{"formula": "copper dialuminide (CuAl2)", "sg": "I4/mmm, no. 139", "case": "(001)-plane biaxial strain: -1.2%", "xc": "GGA-PBEsol", "density of states within about 0.2 eV of the Fermi level [states/eV per atom]": 0.342, "mean Fermi velocity [10⁵ m/s]": 11.56, "energy relative to the unstrained cell [meV/atom]": 2.691, "mean in-plane stress, positive in tension [GPa]": -2.625}
{"formula": "beta-molybdenum digermanide", "sg": "I4/mmm, no. 139", "xc": "rSCAN", "density of states within about 0.2 eV of the Fermi level [states/eV per atom]": 0.167, "mean Fermi velocity [10⁵ m/s]": 4.175}
{"formula": "PtTe", "sg": "R-3m, no. 166", "xc": "optB86b-vdW", "density of states within about 0.2 eV of the Fermi level [states/eV per atom]": 0.475, "mean Fermi velocity [10⁵ m/s]": 8.393}
{"formula": "rock-salt tin antimonide", "sg": "Fm-3m, no. 225", "case": "(001)-plane biaxial strain: +1%", "xc": "GGA-PBEsol", "density of states within about 0.2 eV of the Fermi level [states/eV per atom]": 0.470, "mean Fermi velocity [10⁵ m/s]": 13.03, "energy relative to the unstrained cell [meV/atom]": 2.234, "mean in-plane stress, positive in tension [GPa]": 1.540}
{"formula": "hexagonal antiperovskite NaBa3N", "case": "[0001]–[1-100] shear strain: +3%", "xc": "GGA-PBEsol", "density of states within about 0.2 eV of the Fermi level [states/eV per atom]": 0.773, "energy relative to the unstrained cell [meV/atom]": 0.119, "shear stress [GPa]": 0.032}
{"formula": "TiMoAl6", "sg": "P4/mmm", "case": "-3.6% biaxial strain in the (001) plane", "xc": "r²SCAN", "density of states within about 0.2 eV of the Fermi level [states/eV per atom]": 0.232}
{"formula": "MgHfFe2Pt2", "sg": "Imm2, no. 44", "xc": "GGA-PBE", "density of states within about 0.2 eV of the Fermi level [states/eV per atom]": 0.726, "spin polarisation near the Fermi level [%]": -29.98, "largest spin moment on one atom [μB]": 2.427}
{"formula": "Ru2RhNi", "sg": "P2/m, no. 10", "case": "under 5 GPa pressure", "xc": "revTPSS", "density of states within about 0.2 eV of the Fermi level [states/eV per atom]": 1.256, "mean Fermi velocity [10⁵ m/s]": 3.708}
{"formula": "NbTiCo4", "sg": "F-43m, no. 216", "xc": "r²SCAN", "density of states within about 0.2 eV of the Fermi level [states/eV per atom]": 1.091, "spin polarisation near the Fermi level [%]": 30.75, "largest spin moment on one atom [μB]": 1.448}
{"formula": "Nb2TiN3", "sg": "I4/mmm, no. 139", "case": "at the lattice parameters of Hf2TiN3", "xc": "revTPSS", "density of states within about 0.2 eV of the Fermi level [states/eV per atom]": 0.498}
{"formula": "PtNi3Ti2Si2", "sg": "Pm, no. 6", "xc": "GGA-PBE", "density of states within about 0.2 eV of the Fermi level [states/eV per atom]": 0.473}
{"formula": "Ba2Ru2N3F3", "sg": "Fmm2, no. 42", "case": "-1.6% axial strain in the [100] direction", "xc": "GGA-PBE", "density of states within about 0.2 eV of the Fermi level [states/eV per atom]": 0.178, "energy relative to the unstrained cell [meV/atom]": 0.941, "uniaxial stress, positive in tension [GPa]": -1.022}
{"formula": "Pt3Cd3Ga2", "sg": "Pm, no. 6", "xc": "GGA-PBE", "density of states within about 0.2 eV of the Fermi level [states/eV per atom]": 0.416}
{"formula": "Ti4Si3C", "sg": "Fmmm", "xc": "GGA-PBE", "density of states within about 0.2 eV of the Fermi level [states/eV per atom]": 0.525}
{"formula": "BaCo2As2", "sg": "I4/mmm", "case": "at 20 GPa", "xc": "TPSS", "density of states within about 0.2 eV of the Fermi level [states/eV per atom]": 0.660}
{"formula": "HfZrSe3Te", "sg": "P3m1", "case": "+1% biaxial strain in the (0001) plane, other dimensions held", "xc": "LDA", "density of states within about 0.2 eV of the Fermi level [states/eV per atom]": 0.189}